Calculated properties

ZrZn11Ga (C2/m); r²SCAN; mean Bader basin volume (Zr): 16.8 Å³; mean Bader basin volume (Zn): 14.5 Å³; mean Bader basin volume (Ga): 15.8 Å³
monoclinic KAcCoO4 (P2_1/m, No. 11); HSE06; computed band gap: 3.17 eV
tetragonal VGaAsO (P4/nmm, No. 129); r²SCAN; quadrupole coupling size (Ga): 8.86 MHz; highest NQR line (Ga): 4.43 MHz; field gradient Vzz (As): -5.82 ×10²¹ V/m²; field gradient's asymmetry (As): 0.17; quadrupole coupling size (As): 43.8 MHz; highest NQR line (As): 22.0 MHz
rhombohedral BaMn(CO3)2 (barium manganese carbonate) (R-3, No. 148); r2SCAN+U; largest spin moment within a sphere: 4.27 μB
Rb2MgThTe4 (P2/m); r2SCAN+rVV10; quadrupole coupling size (Th): 753 MHz; highest NQR line (Th): 218 MHz
hexagonal TiPdSn (P6_3/mmc, No. 194); r²SCAN; states at the Fermi level: 0.56 per eV per atom
monoclinic La4As2PTe (P2/m, No. 10); r2SCAN+rVV10; electrons per atom (filled shells, La 5d): 2.0; electrons per atom (filled shells, La 4f): 0.2; band centre from the Fermi level (filled shells, La 4f): -2.12 eV; electrons per atom (filled shells, As 4s): 1.5; band centre from the Fermi level (filled shells, As 4s): -10.36 eV; electrons per atom (filled shells, As 4p): 3.8
triclinic C26H38CuN4O8 (P1, No. 1); r2SCAN+rVV10; shear modulus: 5.1 GPa; Young's modulus: 13.7 GPa; Poisson ratio: 0.34; density: 1.46 g/cm³; hydrostatic bulk modulus: 13.2 GPa; universal anisotropy index: 1.9
monoclinic Ba3Bi2Se6 (C2/m, No. 12); r2SCAN+rVV10; mean Bader charge (Ba): 1.44 e; mean Bader charge (Bi): 1.15 e; mean Bader charge (Se): -1.10 e
theta-alumina; r2SCAN + SOC; r2SCAN gap with the coupling: 5.55 eV [experiment: band gap 7.4 eV (θ)]
rhombohedral Bi2ZnRhO6 (R3, No. 146); r²SCAN; mean Bader basin volume (Bi): 17.4 Å³; mean Bader basin volume (Zn): 8.8 Å³; mean Bader basin volume (Rh): 11.1 Å³; mean Bader basin volume (O): 11.8 Å³
rhombohedral Y3Rh8Pd (R3m, No. 160); r²SCAN; field gradient Vzz (Pd): 1.31 ×10²¹ V/m²; field gradient's asymmetry (Pd): 0.00; quadrupole coupling size (Pd): 20.8 MHz; highest NQR line (Pd): 6.25 MHz
KFe(CO3)2 (R-3); r2SCAN+U; field gradient Vzz (C): 2.99 ×10²¹ V/m²; field gradient's asymmetry (C): 0.00; field gradient Vzz (O): 12.5 ×10²¹ V/m²; field gradient's asymmetry (O): 0.95; quadrupole coupling size (O): 7.75 MHz; highest NQR line (O): 2.07 MHz
monoclinic TlLaTiS4 (P2_1/m, No. 11); r2SCAN+rVV10; electrons per atom (filled shells, Ti 3d): 2.7; electrons per atom (filled shells, S 3p): 4.6; band centre from the valence band top (filled shells, S 3p): -1.60 eV
cubic Cs2LiLaF6 (Fm-3m, No. 225); r²SCAN; energy of formation: -3.54 eV per atom
tetragonal Sr2Mg4Au3In (P-4m2, No. 115); r²SCAN; quadrupole coupling size (In): 256 MHz; highest NQR line (In): 42.7 MHz
Rb2LaNb2O7 (Cmcm); r²SCAN; field gradient Vzz (Rb): 2.56 ×10²¹ V/m²; field gradient's asymmetry (Rb): 0.22; quadrupole coupling size (Rb): 8.25 MHz; highest NQR line (Rb): 4.16 MHz; field gradient Vzz (La): -7.14 ×10²¹ V/m²; field gradient's asymmetry (La): 0.27
YbHg3 (P63/mmc); r²SCAN; absorption of a small sphere in water (400 to 700 nm): 18 μm²/μm³; absorption of a small sphere in water (700 to 1350 nm): 3.3 μm²/μm³
rhombohedral Ba3TbInS6 (R-3c, No. 167); r2SCAN+rVV10; electron density of states mass: 0.67 m_e; effective density of conduction states at 300 K: 1.4e+19 per cm³; distance to the next conduction band: 0.20 eV; hole mass: 1.8 m_e; hole density of states mass: 4.7 m_e; effective density of valence states at 300 K: 2.6e+20 per cm³
orthorhombic TaW (Cmmm, No. 65); r²SCAN; energy of formation: -0.06 eV per atom
Rb2Cr4O13 (P21/c); r²SCAN; mean Bader basin volume (Rb): 25.6 Å³; mean Bader basin volume (Cr): 7.3 Å³; mean Bader basin volume (O): 18.1 Å³
hexagonal Tb5Tl3 (P6_3/mcm, No. 193); r²SCAN; colour CIELAB (L*): 77; colour CIELAB (a*): 0.00; colour CIELAB (b*): 8; colour CIELAB (C*): 8
rhombohedral Li8CeS6 (R-3, No. 148); r²SCAN; electrons per atom (filled shells, Ce 5d): 2.2; electrons per atom (filled shells, Ce 4f): 1.0; band centre from the valence band top (filled shells, Ce 4f): -0.55 eV; electrons per atom (filled shells, S 3p): 5.1; band centre from the valence band top (filled shells, S 3p): -1.17 eV
LaGd2Mg3CdIn2 (Amm2); r²SCAN; electrons per atom (filled shells, In 5p): 2.9; band centre from the Fermi level (filled shells, In 5p): -1.37 eV
tetragonal Y2CuGa (P4/mmm, No. 123); r²SCAN; width of hyperbolic range: 0.00 eV; mean interband ε2 from 800 to 2500 nm: 23
monoclinic PtAl2Br4Cl4 (C2/m, No. 12); HSE06; computed band gap: 3.30 eV
hexagonal HfNiIr (P6_3/mmc, No. 194); r²SCAN; absorption of a small sphere in water (400 to 700 nm): 12 μm²/μm³; absorption of a small sphere in water (700 to 1350 nm): 5.9 μm²/μm³
NiPd2 (I4/mmm); r²SCAN; plasma frequency: 6.76 eV; rms Fermi velocity: 5.36 ×10⁵ m/s; resistivity times mean free path: 6.92 ×10⁻¹⁶ Ω m²; lowest plasma frequency: 6.27 eV; highest plasma frequency: 7.00 eV; resistivity times mean free path along best axis: 6.19 ×10⁻¹⁶ Ω m²
monoclinic UCI (C2/m, No. 12); r2SCAN+rVV10; sizes of spin moments (with spin-orbit coupling, U): 1.56 μB
tetragonal CaMg9Au2 (I4_1/amd, No. 141); r²SCAN; plasma frequency: 3.77 eV; rms Fermi velocity: 5.13 ×10⁵ m/s; resistivity times mean free path: 19.5 ×10⁻¹⁶ Ω m²; lowest plasma frequency: 2.92 eV; highest plasma frequency: 4.12 eV; resistivity times mean free path along best axis: 16.7 ×10⁻¹⁶ Ω m²
rhombohedral CdThBr6 (R-3, No. 148); r2SCAN+rVV10; nearest neighbours (Cd–Br): 2.77 Å; nearest neighbours (Th–Br): 2.84 Å
tetragonal Sc2CoIr (P4/mmm, No. 123); r²SCAN; energy of formation: -0.75 eV per atom